According to r2SCAN+SOC, p-type transport in KSb(PO₄)₂ (space group R-3) has a 900 K Seebeck coefficient when doped to 1e+18 carriers per cubic centimeter of 840 uV/K, a 900 K Seebeck coefficient when doped to 1e+19 carriers per cubic centimeter of 642 uV/K, a 900 K Seebeck coefficient when doped to 1e+20 carriers per cubic centimeter of 444 uV/K and a 900 K Seebeck coefficient when doped to 1e+21 carriers per cubic centimeter of 245 uV/K.
At the r2SCAN meta-GGA level, YAlSi (space group Cmcm) shows a ħΩ_p of 4.3 eV, a Fermi-surface rms of the electron group velocity of 0.71 ×10⁶ m/s, an ω_log of 24 meV, an α²F(ω)/ω-weighted RMS phonon energy of 28 meV, an Eliashberg function moment 2∫ω α²F(ω) dω of 200 meV² and a phonon energy ħω where cumulative λ(ω) reaches λ/2 of 27 meV.
According to HSE06+SOC, p-type transport in YAgMgTe₃ (space group P2₁/m) has a 300 K Seebeck coefficient when doped to 1e+18 carriers per cubic centimeter of 400 uV/K, a 300 K Seebeck coefficient when doped to 1e+19 carriers per cubic centimeter of 213 uV/K, a 300 K Seebeck coefficient when doped to 1e+20 carriers per cubic centimeter of 93 uV/K and a 300 K Seebeck coefficient when doped to 1e+21 carriers per cubic centimeter of 41 uV/K.
According to r2SCAN+SOC, conduction electrons in antifluorite rubidium sulfide has a maximum power factor divided by relaxation time at room temperature of 2.5 ×10¹⁰ W/(m K² s), a maximum power factor divided by relaxation time at 600 K of 6.9 ×10¹⁰ W/(m K² s) and a maximum power factor divided by relaxation time at 900 K of 12 ×10¹⁰ W/(m K² s).